Simulation summary

Compound  Space group  System  Functional  Result
Ag4ScY  C2/m  biaxially strained by +1.5% in the (010) plane, cell otherwise fixed  r2SCAN+SOC  density of states within about 0.2 eV of the Fermi level 0.393 states/eV per atom; energy relative to the unstrained cell 5.420 meV/atom; mean in-plane stress, positive in tension 2.814 GPa
S2SnZn  C2  -  optB88-vdW  formation energy -0.66 eV/atom
Cu4Si  I4/m  -  optB86b-vdW  volume 11.8 Å³/atom
ordered Mg0.6Zn0.4O  R-3m  ε_biax = +1.6% in the (0001) plane  PET-OMAD-S (machine-learned potential)  mean lattice thermal conductivity at 300 K 6.426 W/(m K); lattice thermal conductivity across the c axis at 300 K 7.325 W/(m K); lattice thermal conductivity along the c axis at 300 K 4.628 W/(m K); mean lattice thermal conductivity at 300 K with a single isotope of each element 6.537 W/(m K)